Calculated properties

We ran r²SCAN on N on S's site next to Nb on Mo's site in 2H-MoS2 in P63/mmc (2H polytype, at the measured lattice, charge 0, Cs symmetry, local vibrational mode: the highest of 4) and found that its fraction of the mode's kinetic energy localized on the defect's N atom is 0.87, its greater of the fractional contributions to the mode kinetic energy from the 2 Mo neighbours 1.99 Å away from the N of the defect is 0.04, its mode KE fraction on one Mo at 1.99 Å from defect N (lower of 2 values) is 0.04 and its angle of the mode eigenvector to the crystallographic c axis at the defect's nitrogen atom is 13 °.
We ran r²SCAN on Pt on Zr's site in monoclinic ZrO2 in P21/c (charge 0, atom: Pt with 6 O at 1.98 to 2.14 Å, part of the defect) and found that its QTAIM atomic charge of Pt in the ground state is 1.55 e.